Crystal	Symmetry	System	Functional	Remark	Result
otherwise H-covered Si(001)-2×1	-	band of the Ge-H stretch of GeH2 bonded to two Si (the higher in wavenumber of 2 such; one mode per cell) at the reacting site before the step Cl* + H* → HCl(g) (with one atom from each of two neighbouring top atoms that aren't dimerised (GeH-Cl and GeH-H); each site atom also has an outer H), 2.4 nm² cell	rev-vdW-DF2	-	average bond length for the stretching mode 1.539 angstrom
SiOCH model surface of methylated a-SiO₂ (2.8 Si-CH₃/nm², 1.4 OH/nm²)	-	SiH2I2 adsorbed, 1.45 nm² cell	rev-vdW-DF2//r²SCAN+rVV10	not checked against measurements; one patch of a glass that a learned potential made; the slab may have a lower form	energy of molecular adsorption, with negative values meaning bound -0.56 eV
a-In–Ga–Zn–O with cation ratio In:Ga:Zn = 5:1:3	-	O atom (bonded to 2 In, 1 Ga and 1 Zn; 2.62 Å from the defect) at interstitial H (charge -1; as H on metal; nearest metals In at 1.8 Å, Zn at 1.9 Å, In at 2.3 Å, Ga at 2.5 Å and Zn at 3.4 Å)	LAK on r²SCAN geometries	such values missed their lab check; a learned potential made the glass; usually not the lowest form at this charge	¹⁷O C_Q 3.31 MHz
cubic C	Fd-3m, #227	vacancy-H pair (V_C–Hᵢ), charge -1, spin 1, about C3v symmetry, nucleus: C with 1 H at 1.07 Å and 3 C at 1.51 Å, 2.73 Å from the atom with the most spin	hybrid DFT (HSE06)	-	¹³C isotropic hyperfine parameter a_iso -9.28 MHz; dipolar ¹³C hyperfine coupling constant T (A∥ = a_iso + 2T) 0.15 MHz; site spin magnetisation (Voronoi-cell integration) -0.005 electrons; s-orbital spin population in the atom's PAW sphere -0.002 electrons; p-projected spin magnetization within the atom's PAW sphere -0.005 electrons
InGaZnO₄ quenched into the amorphous state at 270 K ps⁻¹	-	O atom (bonded to 3 In and 1 Zn; 3.33 Å from the defect) at an O vacancy holding one H (charge -1; as H on metal; the missing O was bonded to 2 In and 2 Ga; nearest metals Ga at 1.8 Å, Ga at 2.3 Å, In at 2.5 Å, Zn at 3.4 Å and In at 3.5 Å)	DFT (r2SCAN)	not checked against measurements; a learned potential made the glass; the structure isn't a minimum in HSE06; it may ionize in a larger cell; metals trap two of the electrons, and in HSE06 such forms are almost never as stable as charge +1; includes a lasting rearrangement of the glass; without the cell's charged background, about 0.2 eV higher per unit of positive charge; with the core hole its sign may differ	O 1s binding energy shift without final-state effects, relative to the O average in the defect-free film 0.30 eV; O 1s binding energy shift without final-state effects, relative to the same atom in the absence of the defect 0.01 eV
AlN (wurtzite), Gd content 33.3% of cation sites	-	(0001) film at 0% biaxial strain, one quasi-random Al32Gd16N48 cell	DFT (r2SCAN)	the same calculation in r2SCAN+rVV10 missed its lab check	thickness coupling coefficient kt² 9.5 %
isolated neutral Se–Br atom pair	-	lowest electronic state found, relative to the separate atoms	scalar-relativistic MP2	not checked against measurements	pair interaction energy at an interatomic distance of 0.6 Å 1076.8 eV; pair interaction energy at an interatomic distance of 0.7 Å 596.6 eV; pair interaction energy at an interatomic distance of 0.8 Å 352.2 eV; pair interaction energy at an interatomic distance of 0.9 Å 220.4 eV; pair interaction energy at an interatomic distance of 1 Å 143.2 eV; pair interaction energy at an interatomic distance of 1.1 Å 94.22 eV
elementary step cyclo[C(CH₂CH₃)(SiH₃)CHCHCHCH]_ads → cyclo[C(CH₂CH₃)(SiH₂)CHCHCHCH]_ads + H_ads at the Si-terminated CoSi₂(111) surface	-	-	r²SCAN+rVV10//rev-vdW-DF2	the same calculation in rev-vdW-DF2 missed its lab check	activation barrier relative to the adsorbed reactant 0.05 eV; transition-state energy relative to the gas-phase reactant -0.58 eV
wurtzite AlN	-	Ba replacing Al, charge -1, no free-carrier scattering, averaged over directions	HSE06 (partly with r²SCAN force constants) + T-matrix and Boltzmann transport	the same calculation in r2SCAN missed its lab check on dopants that give free carriers; the defect's scattering is probably a little low; from a small supercell, whose images affect the defect strongly	threshold defect concentration (10% decrease in lattice thermal conductivity κ_lat, 300 K) 1.5e+18 cm^-3; threshold defect concentration (50% decrease in lattice thermal conductivity κ_lat, 300 K) 3.1e+19 cm^-3
a-In–Ga–Zn–O with cation ratio In:Ga:Zn = 1:3:6	-	O atom (neighbours Zn at 1.88 Å (which has 5 O), Ga at 1.89 Å (4 O), Zn at 1.92 Å (4 O); 2.42 Å from the defect) at interstitial H (charge -1; as H on metal; nearest metals Ga at 1.6 Å, Zn at 1.9 Å, Ga at 2.5 Å, Zn at 3.2 Å and Zn at 3.5 Å)	HSE06 on r²SCAN geometries	such values missed their lab check; a learned potential made the glass; usually not the lowest form at this charge	¹⁷O C_Q 3.84 MHz; ηQ 0.09
diamond-cubic Ge	Fd-3m	Sn on Ge's site, at the measured lattice, charge 0, atom: Ge with 3 Ge at 2.44 Å and 1 Sn at 2.58 Å, 2.6 Å from the defect	HSE06 ΔSCF on r²SCAN geometries	such values missed their lab check; one k-point can split like atoms by about 0.3 eV	Ge 2p binding energy shift with respect to the pristine bulk -0.11 eV
gas-phase dissociative electron attachment e⁻ + Mo(NtBu)F2 → Mo(NtBu)F⁻ + F	-	-	B2GP-PLYP-D3(BJ)//ωB97X-D3(BJ)	not checked against measurements; spin-contaminated	Eth (thermochemical, 0 K) 4.15 eV